Computed values

Q: What does DFT-r2SCAN give for In2BP3O12 [P63/m]?
A: The main component Vzz of the EFG tensor at In is -0.80 ×10²¹ V/m², the EFG asymmetry (In) is 0.00, the In quadrupolar coupling constant CQ (absolute value) is 14.9 MHz, the highest zero-field quadrupole resonance frequency of the In nuclei is 2.48 MHz, the main component Vzz of the EFG tensor at B is 2.38 ×10²¹ V/m² and the EFG asymmetry (B) is 0.00.

Q: What does DFT-r2SCAN give for monoclinic Ca4Rh3C5 [C2/m]?
A: The average QTAIM charge of Ca is 1.46 e, the average QTAIM charge of Rh is -0.46 e and the average QTAIM charge of C is -0.89 e.

Q: What does r2SCAN+rVV10 give for orthorhombic PbSe3 [Pnma]?
A: The total solar absorptance of an opaque surface is 63 %, the visible light transmittance of a 10 nm film is 35 %, the width of the hyperbolic region is 0.00 eV and the mean imaginary part of the interband dielectric function from 800 to 2500 nm is 5.8.

Q: What does r2SCAN+rVV10 give for C3H6N2O4 [P21/c]?
A: The hole effective mass along b is 15 m_e, the hole effective mass at 14° from [10−1] is 21 m_e and the hole effective mass at 17° from [101] is 40 m_e.

Task: estimate the DFT-r2SCAN result for Y5Sc [Amm2].
Answer: minimum Y–Sc interatomic distance 3.52 Å and Y–Y nearest-neighbor distance 3.52 Å

Q: What does DFT-r2SCAN give for Na2AuGa3 [Cm]?
A: The total DOS at the Fermi energy calculated with SOC is 0.26 per eV per atom.

Q: What does r2SCAN+U+rVV10 give for monoclinic AgFe2Cl6 [C2]?
A: The per-atom electron population of the occupied Ag(4d) states is 9.9, the centre of gravity of the occupied Ag 4d states with respect to the top of the valence band is -1.99 eV, the per-atom electron population of the occupied Fe(3d) states is 6.0, the centre of gravity of the occupied Fe 3d states with respect to the top of the valence band is -5.11 eV, the per-atom electron population of the occupied Cl(3p) states is 5.6 and the centre of gravity of the occupied Cl 3p states with respect to the top of the valence band is -3.08 eV.

Task: estimate the DFT-r2SCAN result for ScRuRhAl [Pmmm].
Answer: unscreened plasma frequency 5.37 eV, √⟨v_F²⟩ 6.55 ×10⁵ m/s, bulk resistivity × electron mean free path 11.6 ×10⁻¹⁶ Ω m², minimum plasma energy ħω_p 5.15 eV, largest principal value of ωp 5.47 eV and ρλ product along the best axis 10.5 ×10⁻¹⁶ Ω m²

Q: What does DFT-r2SCAN give for C14 Laves phase DyMg2 [P63/mmc]?
A: The CIELAB lightness is 75, the CIE 1976 a* coordinate is 4, the CIELAB b* (+ yellow, − blue) is -6 and the C* (CIELAB color) is 7.

Task: estimate the DFT-r2SCAN result for LiLuP4O12 [C2/c].
Answer: hull distance 0.0 meV/atom, cohesive energy of the solid 5.62 eV per atom and density 3.81 g/cm³

Task: estimate the DFT-r2SCAN result for orthorhombic HfZr2NiIr2Al3 [Amm2].
Answer: 450 nm reflectance 52 %, 550 nm reflectance 55 %, 633 nm reflectance 53 % and 650 nm reflectance 53 %

Q: What does r2SCAN+rVV10 give for monoclinic tin(II) hydrogen phosphate [P21/c]?
A: The electron effective mass parallel to the layers is 0.68 m_e, the m*_DOS (electrons) is 0.78 m_e, the effective density of states for electrons at T = 300 K is 1.7e+19 cm⁻³, the energy separation to the next conduction band is 0.21 eV, the hole effective mass is 1.3 m_e and the hole effective mass parallel to the layers is 1.6 m_e.

Q: What does DFT-r2SCAN give for tetragonal YAl2Ge [P4/mmm]?
A: The 400–700 nm absorption cross section per volume of a sphere in water in the small-particle limit is 11 μm²/μm³ and the 700–1350 nm absorption cross section per volume of a sphere in water in the small-particle limit is 3.7 μm²/μm³.

Task: estimate the r2SCAN+rVV10 shifted to the HSE06 gap result for tetragonal C12H12Ag2CoN8 [P-421c].
Answer: ordinary-ray index of refraction at a wavelength of 589 nm 1.79 and index of refraction for c-polarized light (589 nm) 1.77

Q: What does DFT-r2SCAN give for orthorhombic palladium dioxide [Pnnm]?
A: The electron effective mass along b is 1.2 m_e, the electron effective mass along c is 2.0 m_e and the electron effective mass along [100] is 2.8 m_e.

Q: What does DFT-r2SCAN give for Cs2PdC2 [P-3m1]?
A: The enthalpy of formation is -0.05 eV per atom.

Task: estimate the r2SCAN+U result for Fe2IrO6 [P42/mnm].
Answer: DOS at the Fermi level 0.39 per eV per atom

Task: estimate the DFT-HSE06 result for tetragonal BaMg30NiO32 [P4/mmm].
Answer: computed bandgap 4.72 eV

Q: What does r2SCAN+U give for Li4CoCr3O8 [P2/m]?
A: The volume per atom is 8.5 Å³ per atom.

Q: What does DFT-HSE06 give for BaEuZr2O6 [P4/mmm]?
A: The computed bandgap is 2.40 eV.

Task: estimate the r2SCAN+rVV10 result for orthorhombic SrCuBr3 [Pna21].
Answer: main component Vzz of the EFG tensor at Sr -3.06 ×10²¹ V/m², EFG asymmetry (Sr) 0.26, Sr quadrupolar coupling constant CQ (absolute value) 22.6 MHz, highest zero-field quadrupole resonance frequency of the Sr nuclei 3.74 MHz, main component Vzz of the EFG tensor at Cu 9.06 ×10²¹ V/m² and EFG asymmetry (Cu) 0.10

Q: What does r2SCAN+rVV10 give for trigonal RbCaLaCl6 [P-31c]?
A: The per-atom electron population of the occupied Rb(4p) states is 6.0, the centre of gravity of the occupied Rb 4p states with respect to the top of the valence band is -7.89 eV, the per-atom electron population of the occupied La(5d) states is 1.5, the per-atom electron population of the occupied La(4f) states is 0.2, the centre of gravity of the occupied La 4f states with respect to the top of the valence band is -0.43 eV and the per-atom electron population of the occupied Cl(3p) states is 5.6.

Task: estimate the DFT-r2SCAN result for orthorhombic NaBi(CO3)2 [Pmc21].
Answer: volume per atom 11.8 Å³ per atom

Task: estimate the DFT-r2SCAN result for Ca8IrIn2 [C2/m].
Answer: 400–700 nm absorption cross section per volume of a sphere in water in the small-particle limit 29 μm²/μm³ and 700–1350 nm absorption cross section per volume of a sphere in water in the small-particle limit 6.4 μm²/μm³

Q: What does r2SCAN+rVV10 give for cubic Cs2AgAmBr6 [Fm-3m]?
A: The net magnetization is 0.00 μB/atom.

Q: What does DFT-r2SCAN give for tetragonal Fe3Ni12Pd [P4/mmm]?
A: The enthalpy of formation is -0.09 eV per atom.

Task: estimate the DFT-r2SCAN result for Ag3BiF8 [P2].
Answer: volume per atom 18.6 Å³ per atom

Q: What does DFT-r2SCAN give for Fr4TlF5 [I4]?
A: The main component Vzz of the EFG tensor at Fr is -10.1 ×10²¹ V/m², the EFG asymmetry (Fr) is 0.70, the main component Vzz of the EFG tensor at Tl is -17.0 ×10²¹ V/m² and the EFG asymmetry (Tl) is 0.00.

Task: estimate the r2SCAN+rVV10 result for trigonal Rb3Ca2MgCl9 [P-3m1].
Answer: effective hole mass parallel to the ab plane 2.1 m_e and hole effective mass along the c axis 2.2 m_e

Task: estimate the DFT-r2SCAN result for orthorhombic calcium tin oxide [Pnma].
Answer: average QTAIM charge of Ca 1.60 e, average QTAIM charge of Sn 2.57 e and average QTAIM charge of O -1.39 e

Q: What does DFT-r2SCAN give for Rb4PuO5 [I4/m]?
A: The minimum Pu–O interatomic distance is 2.02 Å and the minimum Rb–O interatomic distance is 2.80 Å.

Task: estimate the DFT-HSE06 result for monoclinic C15H14N4O [P21].
Answer: computed minimum direct band gap 3.39 eV and bandgap calculated with spin–orbit coupling (SOC) 3.34 eV